compound  case  theory  remark  E_seg relative to a substitutional site in bulk CoSi2 (negative if bound) [eV]
Cl in place of Si at the Σ3 (112)[1-10] symmetric tilt boundary of CaF2-structure CoSi2  one solute per 1.04 nm² of GB, occupying the Si site that is most compressed  r2SCAN meta-GGA  not checked against measurements  -0.32